Task: estimate the r²SCAN result for an O atom (neighbours Ga at 1.81 Å (which has 4 O), Zn at 1.93 Å (4 O), Zn at 1.95 Å (4 O)) in amorphous InGaZnO4 of low density (5.24 g/cm³) (defect-free, quenched sample 5) (remark: not checked against measurements; a learned potential made the glass).
Answer: initial-state chemical shift of the O 1s binding energy from its mean in the defect-free film -0.76 eV